First-principles data

In-Zn-O in the amorphous phase (In:Zn at. ratio 1:1), O atom (bonded to 3 In and 1 Zn; 3.23 Å from the defect) at an O vacancy with one H 4.2 Å away (charge +1; as H on metal; the missing O was bonded to 3 In and 1 Zn; the metals nearest to the vacant site are In at 2.0 Å, In at 2.3 Å, In at 2.5 Å, Zn at 2.6 Å and Zn at 2.6 Å) | HSE06 on r2SCAN geometries (remark: such values missed their lab check; a learned potential made the glass) | quadrupole coupling C_Q of ¹⁷O: 2.23 MHz
CH₃N(CH)CH* fragmentation step giving CH₃NCH* + CH* on a RuAl(110) slab with an Al/Ru mixed termination | harmonic transition-state theory on rev-vdW-DF2 (remark: this method missed its lab check on barriers) | log10 of the forward rate constant in s⁻¹ (200 °C): 8.0 | log10 of the forward rate constant in s⁻¹ (300 °C): 8.8 | log10 of the forward rate constant in s⁻¹ (400 °C): 9.4 | log10 of the backward rate constant in s⁻¹ (300 °C, per site at unit coverages): -1.7
In-Ga-O in the amorphous phase (In:Ga at. ratio 3:1), In atom (bonded to 5 O; to 6 O without the defect; 2.66 Å from the defect) at an O vacancy (charge 0; the missing O was bonded to 3 In and 1 Ga; nearest metals In at 1.7 Å, In at 2.0 Å, Ga at 2.4 Å, In at 2.7 Å and In at 3.6 Å) | LAK on r2SCAN geometries (remark: such values missed their lab check, which had only other elements; a learned potential made the glass) | quadrupole coupling C_Q of ¹¹⁵In: 215 MHz
interstitial O in the near-interface region of the Al₂O₃/GaN(0001) system, 3.2 Å into the GaN from interface 1, the Ga face, (0001), of GaN against Al2O3, bonded to 4 Ga at charge +2, bonded to 2 Ga + 1 N at charge 0, Fermi level at the VBM of GaN, against O2 molecules | HSE06 (remark: one site in one model; includes a wider rearrangement of the stack; the defect moves or rebonds away from this site; not checked against measurements) | formation energy (charge +2): -0.88 eV | formation energy (charge +1): 0.41 eV
amorphous In-Zn oxide (In:Zn = 2:1), Zn atom (bonded to 4 O; 3.58 Å from the defect) at interstitial H (charge -1; as H on metal; nearest metals In at 1.8 Å, In at 2.0 Å, Zn at 2.9 Å, Zn at 3.1 Å and In at 3.4 Å) | r²SCAN (remark: not checked against measurements; a learned potential made the glass; usually not the lowest form at this charge; without the cell's charged background, about 0.2 eV higher per unit of positive charge; with the core hole its sign may differ) | initial-state Zn 1s binding-energy shift (relative to its element's mean in the defect-free film): -0.46 eV | initial-state Zn 1s binding-energy shift (relative to the same atom without the defect): -0.32 eV
In₂O₃(111) (bixbyite, hydroxylated, bridging OH: 3.4 nm⁻²), O atom (in HO2; bonded to O, and to 2 In of the surface) of the adsorbed product of the step OH* + H2O2 → OOH* + H2O, coverage 0.56 per nm² | PBEsol ΔSCF on r2SCAN+rVV10 geometries (remark: not checked against measurements; the product may have lower forms; less sure, as electrons probably drifted into a level that the hole pulls down) | core-level O 1s binding-energy shift (relative to O bonded to H and O in gaseous H2O2): -4.63 eV
bare, unpassivated (1̄11) surface of the monoclinic polymorph of HfO₂, Cl atom (in Cl3Ti; bonded to Ti) of the adsorbed product of the step TiCl3* → TiCl2* + Cl* (earlier: TiCl4 dissociates at its bond to Cl), coverage 0.76 per nm² | r2SCAN+rVV10 (remark: the product may have lower forms) | bond length Cl-Ti: 2.21 Å | height above the adsorbate-free surface's top heavy atom: 3.4 Å
monoclinic ZrO2 (P21/c), Ta on Zr's site next to Y on Zr's site, charge +1, spin 1/2, about C1 symmetry, nucleus: Zr with 7 O at 2.03 to 2.34 Å, 2.17 Å from the atom with the most spin | PBEsol on HSE06 geometries (remark: the isotropic part lacks core polarization) | axial ⁹¹Zr hyperfine coupling b (A∥ = a + 2b): 0.31 MHz
homogeneous gas reaction in which GaH₂F and AlH₃ swap ligands to yield GaH₃ and AlH₂F | ωB97M-V//ωB97X-D3(BJ) (remark: not checked against measurements) | reaction enthalpy at 298 K: -87.2 kJ/mol | Gibbs energy of reaction at 100 °C and 1 bar: -86.8 kJ/mol | Gibbs energy of reaction at 200 °C and 1 bar: -86.6 kJ/mol | Gibbs energy of reaction at 300 °C and 1 bar: -86.5 kJ/mol | Gibbs energy of reaction at 400 °C and 1 bar: -86.3 kJ/mol
GaF3(01-12) at its sixfold site, reaction GaBr2* + F* → Ga vacancy + GaFBr2(g) at a top Ga atom (originally bonded to 6 F), 2.01 nm² cell | rev-vdW-DF2//r2SCAN+rVV10 (remark: not checked against measurements; a state may be metastable) | desorption energy of the etch product: 2.97 eV
the aqueous equilibrium [Co(H2O)6]²⁺ + C9H6NO⁻ ⇌ [Co(C9H6NO)(H2O)4]⁺ + 2 H2O, ligand, in any protonation state: 8-hydroxyquinolinate | r2SCAN-D4/SMD//B3LYP-D4 with 12 explicit outer waters (remark: the same calculation in ωB97M-V/SMD missed its lab check; the method's mean absolute error on like measurements is 2.9 log units) | log10 of the binding constant at 25 °C: 13.0
4H-silicon carbide, Os_Si, 4H polytype, charge +1, spin 1/2, on the quasi-cubic site of Si, about Cs symmetry | r2SCAN on HSE06 geometries | net spin on all the C atoms: 0.23 electrons | net spin on all the Os atoms: 0.61 electrons | net spin on all the Si atoms: 0.17 electrons
interstitial O atom in the vicinity of the a-Al₂O₃/a-In₃GaZn₂O₈ interface, 5.0 Å into the amorphous Al2O3 from interface 2, bonded to 2 Al + 1 O at charge 0, bonded to 3 Al at charge -2 | TASK (remark: one site in one model; its depth differs with its charge; the same calculation in HSE06 missed its lab check) | transition level above valence band of amorphous In3GaZn2O8 (0/-2): 0.52 eV
gaseous FeF2, name: iron difluoride | binary-encounter-Bethe (BEB) theory on G0W0 levels//ωB97X-D3(BJ) (remark: not checked against measurements) | electron-impact ionization rate coefficient (Maxwellian electrons, kT = 2 eV): 4.1e-17 m³/s | electron-impact ionization rate coefficient (Maxwellian electrons, kT = 3 eV): 5e-16 m³/s | electron-impact ionization rate coefficient (Maxwellian electrons, kT = 5 eV): 4.5e-15 m³/s | electron-impact ionization rate coefficient (Maxwellian electrons, kT = 10 eV): 2.9e-14 m³/s
O vacancy with 2 neighbouring Y substituted for 2 Hf, in the near-interface region of the monoclinic HfO₂(001)/amorphous SiO₂ stack, 0.2 Å into the monoclinic HfO2 from interface 1 | TASK (remark: one site in one model; one charge is only metastable; the defect moves or rebonds away from this site; involves a charge at which the stack's own anions bond to each other; the same calculation in HSE06 missed its lab check) | transition level above valence band of monoclinic HfO2 (+2/0): -0.05 eV
gas-phase ligand exchange Ni(dmap)2 + SiH(CH3)3 → NiH(dmap) + Si(CH3)3(OCH(CH2N(CH3)2)(CH3)), dmap: 1-dimethylamino-2-propoxide | ωB97X-D3(BJ) | activation entropy at 298 K and 1 bar (from separated reactants, triplet path): -173.1 J/(mol K) | zero-point contribution to the activation enthalpy (from separated reactants, triplet path): 2.6 kJ/mol